amorphous Nb40Ti38La22 oxide was studied in r2SCAN with HSE06's shift (remark: a learned potential made the glass), where its calculated Tauc gap equals 4.280 eV and its n at 633 nm equals 2.232.
Within r2SCAN with HSE06's shift, melt-quenched amorphous (HfO2)0.75(TiO2)0.25 (remark: a learned potential made the glass) is found to have a calculated Tauc gap of 4.275 eV and a n at 633 nm of 2.168.
amorphous Al50Ti32Ta18 oxide was studied in r2SCAN with HSE06's shift (remark: a learned potential made the glass), where its calculated Tauc gap equals 4.311 eV and its n at 633 nm equals 2.004.
melt-quenched amorphous Si0.93Mg0.07O0.965N0.643 was studied in r2SCAN with HSE06's shift (remark: a learned potential made the glass), where its calculated Tauc gap equals 5.119 eV and its n at 633 nm equals 1.702.
Within r2SCAN with HSE06's shift, amorphous La59Al31Hf10 oxide (remark: a learned potential made the glass) is found to have a calculated Tauc gap of 5.436 eV and a n at 633 nm of 1.953.
Within r2SCAN with HSE06's shift, melt-quenched amorphous (Al2O3)0.346(Nb2O5)0.228(HfO2)0.425 (remark: a learned potential made the glass) is found to have a calculated Tauc gap of 4.534 eV and a n at 633 nm of 1.994.
melt-quenched amorphous (Al2O3)0.307(HfO2)0.484(SiO2)0.209 was studied in r2SCAN with HSE06's shift (remark: a learned potential made the glass), where its calculated Tauc gap equals 6.031 eV and its n at 633 nm equals 1.832.
Within r2SCAN with HSE06's shift, melt-quenched amorphous (SiO2)0.81(B2O3)0.119(Al2O3)0.071 (remark: a learned potential made the glass) is found to have a calculated Tauc gap of 7.535 eV and a n at 633 nm of 1.460.